Rb2MnBr4 (Fmmm), uniaxial strain ∥ [001]: -1%
functional: DFT (r2SCAN)
harmonic average of the effective mass of holes over crystal directions: 1.692 m₀
maximum spin magnetic moment on a single atom: 4.467 μ_B
elastic strain energy: 0.351 meV/atom
uniaxial normal stress (compression negative): -0.314 GPa

C8H10 (P2_1/c), external pressure of 1 GPa
functional: HSE06+D3
remark: doubtful
harmonic average of the effective mass of holes over crystal directions: 5.344 m₀

Hf2Zr2S5Se3 (Pm)
functional: rev-vdW-DF2
harmonic average of the effective mass of holes over crystal directions: 0.258 m₀

CaInAlF6 (P312)
functional: vdW-DF-C09
harmonic average of the effective mass of holes over crystal directions: 1.599 m₀

SrGe2I6 (C2/m), +1% (001) biaxial strain
functional: rev-vdW-DF2
remark: doubtful
harmonic average of the effective mass of holes over crystal directions: 0.861 m₀

C4H11NO2Se (Pmn2_1)
functional: r²SCAN+rVV10
harmonic average of the effective mass of holes over crystal directions: 1.386 m₀

CaPbSeO6 (P312)
functional: TASK
remark: doubtful
harmonic average of the effective mass of holes over crystal directions: 4.735 m₀

ScAl6GaN8 (P3m1)
functional: DFT (LDA)
harmonic average of the effective mass of holes over crystal directions: 0.829 m₀